First-principles data

Within r2SCAN, In7P6Sb (space group R3m) (+1.5% shear strain between [1-100] and [11-20]) is found to have a mean distance to the nearest neighbour of 2.572 Å, a shortest distance from P to its first shell of neighbours of 2.541 Å and a longest distance from P to its first shell of neighbours of 2.587 Å.
Within r2SCAN, alpha-titanium (space group P63/mmc) (+2.4% biaxial strain in the (10-10) plane) is found to have a lowest optical phonon at the zone centre (negative if imaginary) of 137.2 cm⁻¹.
Within r2SCAN, ZrRhBi (space group F-43m) (+2% biaxial strain in the (001) plane, other dimensions held) (remark: doubtful) is found to have a mean electronic relative permittivity of 18.11 and a long-wavelength refractive index (mean over directions) of 4.255.
Within LDA, NbCr3 (space group Immm) (remark: doubtful: it includes the strain energy of another functional's geometry) is found to have a formation energy of 0.13 eV per atom.